Simulation summary

We ran rev-vdW-DF2 on solid Hf(NO3)4 (molecular crystal, space group P21/c, 4 formula units per primitive cell, hypothetical packing copied from the Ti analogue) and found that its mean Hf-O bond length is 2.192 Å, its shortest intermolecular O-N contact is 2.86 Å, its shortest intermolecular O-O contact is 2.92 Å, its shortest intermolecular N-N contact is 3.71 Å and its shortest intermolecular Hf-O contact is 4.04 Å. When solid Hf(C12H26N2O2)(OiPr)2 (C12H26N2O2 has SMILES CN(CCN(C)CC(C)(C)[O-])CC(C)(C)[O-]) (molecular crystal, space group P-1, 2 formula units per primitive cell, hypothetical packing copied from the Ti analogue) is calculated with rev-vdW-DF2, the mean Hf-O bond length is 2.003 Å, the mean Hf-N bond length is 2.428 Å, the shortest intermolecular H-H contact is 2.20 Å, the shortest intermolecular C-H contact is 2.87 Å and the shortest intermolecular C-C contact is 3.58 Å.